Computed values

CdPtTeO6 (P-31c) was studied in r²SCAN+rVV10, where its volume equals 12.4 Å³/atom. Within r2SCAN, Pt2HfSi (Pnma) is found to have a net magnetic moment μ of 0.00 μB/atom. Fe2N (P-1) was studied in r2SCAN, where its net magnetic moment μ equals 1.05 μB/atom. Experimentally, Fe2N (ζ, Pbcn) has a saturation moment per atom of 0.033 μB. Within r2SCAN, Y2CuSe (R-3m) (remark: the magnetic order is undecided) is found to have a maximum on-site magnetic moment of 0.07 μB, a J_s of 0.00 T, a magnitude of the spin polarization at the Fermi level of 0.00 % and a magnetic energy difference ΔE = E_other − E_FM (lowest-energy other order) of -2 meV per magnetic atom. Within r2SCAN, Li2SrSiS4 (I-42m) is found to have a formation enthalpy of -1.58 eV per atom. Gd2MoO6 (C2/c) was studied in r2SCAN, where its formation enthalpy equals -3.15 eV per atom. Cu2MoO4 (Fddd) was studied in r²SCAN+U+rVV10, where its ρ_calc equals 4.28 g/cm3 and its formation energy with respect to competing phases equals 124 meV/atom. Ti6ON (P-31c) was studied in r2SCAN, where its volume equals 13.6 Å³/atom. Ba3La4O9 (R3) was studied in r2SCAN, where its formation enthalpy equals -3.29 eV per atom. Within r2SCAN, PtAg8 (I4/mmm) is found to have a shear modulus of elasticity of 36 GPa and a Young's modulus E of 97 GPa. Within the RPA on formation and cohesion (on r²SCAN's orbitals), Mg2Si2As3P (C2) (remark: from grey As) is found to have a compound formation energy from RPA total energies of -0.44 eV per atom. Ag2CdGeO4 (I-4) was studied in the RPA on formation and cohesion (on r²SCAN's orbitals), where its E_coh (RPA) equals 3.55 eV per atom and its compound formation energy from RPA total energies equals -1.03 eV per atom.